DFT results

Formula; Space group; Method; Remark; Result; measured
triclinic Na2CaCu2GeSiSe6; P1, #1; r2SCAN+rVV10; -; magnetic moment 0.00 μB/atom; -
hexagonal Nd2O3 (01-11); -; r²SCAN; 4f levels left out; ionization potential 5.31 eV; -
ScGe2; Cmcm; r²SCAN; -; "mean surface energy of the equilibrium shape 1.03 J/m²; share of the equilibrium shape on its main form of face 47 %; flatness of the equilibrium shape 1.02; elongation of the equilibrium shape 1.1; sphericity of the equilibrium shape 0.94; formation energy of a 5 nm particle -0.424 eV per atom"; -
monoclinic Zn2Be3Te5; C2, #5; r²SCAN; -; calculated band gap 2.41 eV; -
AuSc18Ga5O36; P-1; HSE; -; magnetic moment 0.00 μB/atom; -
triclinic Mg4InV3P16O48 (11-1); P-1, #2; r2SCAN+U; perhaps lowered by a distortion; surface energy 1.07 J/m2; -
cubic Al16GeSb15 (110); I-43m, #217; the study of adsorption in HSE06 (starting from r2SCAN's structures); on one of two sides that nearly tie; adsorption energy of Cl by HSE06 -1.23 eV; -
trigonal KNi2GaO6; P-31m, #162; r2SCAN+U; -; "density 4.01 g/cm³; energy above competing phases 38 meV/atom"; -
tetragonal ZrTaSi2PS; P4/nmm, #129; r²SCAN; -; "density 6.71 g/cm³; energy above competing phases 78 meV/atom; cohesive energy 5.83 eV/atom; states at Fermi level 0.19 per eV per atom"; -
tetragonal TiV2Mn2 (103); I4/mmm, #139; r²SCAN; -; work function 4.15 eV; -
triclinic TlLa15BiIn15O48; P1, #1; HSE; -; magnetic moment 0.00 μB/atom; -
triclinic PtGe5As2 (103); P-1, #2; r2SCAN+rVV10; -; work function 4.81 eV; -
TiTaVO6; P42nm; r2SCAN+U; -; "largest atomic moment 1.52 μB; magnetisation 0.00 T; lead of parallel spins over the best other order -2 meV per magnetic atom"; -
hexagonal La2NS; P6_3/mmc, #194; r²SCAN; -; "density 6.10 g/cm³; energy above competing phases 51 meV/atom; cohesive energy 5.85 eV/atom; states at Fermi level 0.47 per eV per atom"; -
alpha-quartz-type BAsO4; -; r²SCAN; -; "density 4.00 g/cm³; energy above competing phases 30 meV/atom; cohesive energy 5.20 eV/atom"; density 4.004 g/cm³ (high-pressure trigonal, quartz type, calculated from X-ray cell)
orthorhombic BaIn4O7; Cmcm, #63; the study of doping limits (r2SCAN, against HSE06's band edges); -; "p-type doping limit above the valence-band top 1.28 eV; n-type doping limit below the conduction-band bottom -1.25 eV"; -